[r²SCAN+U, scaled to measurement] CaSnF6 [R-3]: Mn²⁺ emission energy (r2SCAN+U) = 2.36 eV
[r²SCAN+rVV10] KNa2Sb [Fm-3m], (110) surface: E_surf = 0.49 J m-2